DFT results

Within PBE, HfPbO4 (space group P-4m2) is found to have an E_form of -2.14 eV per atom.
Within optB86b-vdW, ThAu2Ge2 (space group P4/nmm) (remark: doubtful: it includes the strain energy of another functional's geometry) is found to have an E_form of -0.48 eV per atom.
Within LDA, ordered Ta1.5Nb1.5C2 (space group P3m1) (remark: doubtful: it includes the strain energy of another functional's geometry) is found to have an E_form of -0.61 eV per atom.
Ir2PtNiSi4 (space group Pm) was studied in SevenNet-0 (machine-learned potential), where its E_form equals -0.68 eV per atom.
Within LDA, PbBi6S10 (space group R-3m) is found to have an E_form of -0.51 eV per atom.
Within optB88-vdW, LaLiH2F2 (space group R3m) is found to have an E_form of -2.25 eV per atom.
PbAs2S2Te2 (space group R-3m) was studied in rVV10, where its E_form equals -0.25 eV per atom.
Mn3ZnN (space group Pm-3m) was studied in BLYP (remark: not the ground state; doubtful), where its E_form equals -0.33 eV per atom.
Within PET-OMat-S (machine-learned potential), germanium(IV) nitride (space group P31c) is found to have an E_form of -0.11 eV per atom. In the lab, Ge3N4 (phase not stated) shows a formation enthalpy of -65.3 kJ/mol (298 K).
cubic BaSnO3 (space group Pm-3m) was studied in r2SCAN+D3(BJ) (remark: doubtful: it includes the strain energy of another functional's geometry), where its E_form equals -2.51 eV per atom.
Within PBE, Hf2GeSiO8 (space group R3m) is found to have an E_form of -2.79 eV per atom.
Within rVV10, germanium monosulfide (space group Ibam) is found to have an E_form of -0.31 eV per atom. As measured, GeS (Pnma) has a formation enthalpy of -69 kJ/mol (298 K).
Na4FeNi2O6 (space group C2/m) was studied in PBE+U, where its E_form equals -1.38 eV per atom.
SmCo4Cd2 (space group Fmmm) was studied in PBE, where its E_form equals 0.13 eV per atom.
RuGe2 (space group Fm-3m) was studied in PBEsol, where its E_form equals -0.04 eV per atom.
PbSiAs2 (space group R3m) was studied in PBEsol, where its E_form equals 0.27 eV per atom.
AsSbSeTe2 (space group R3m) was studied in SevenNet-l3i5 (machine-learned potential) (remark: doubtful: it includes the strain energy of another functional's geometry), where its E_form equals -0.10 eV per atom.
ScZrCo2In (space group Cmmm) was studied in PBE, where its E_form equals -0.29 eV per atom.
Within LDA, Ti7NiSi8 (space group Pm) (remark: doubtful: it includes the strain energy of another functional's geometry) is found to have an E_form of -0.73 eV per atom.
Within vdW-DF-C09, W2Zr2Se7Te (space group P3m1) (remark: doubtful: it includes the strain energy of another functional's geometry) is found to have an E_form of -0.76 eV per atom.
Within LDA, TlLiI2 (space group P4/mmm) is found to have an E_form of -1.15 eV per atom.
Within r2SCAN, RbV2O5 (space group Pmmn) is found to have an E_form of -2.61 eV per atom.
Within r2SCAN, Al4NAs2Sb (space group Pmm2) is found to have an E_form of -0.45 eV per atom.
WTiRu2O8 (space group P2/m) was studied in RPBE (remark: doubtful: it includes the strain energy of another functional's geometry), where its E_form equals -1.54 eV per atom.